Formula; Symmetry; Method; avg. distance from V to its 5 NNs [Å]
VNbSe₅; No. 10; PBEsol; 2.358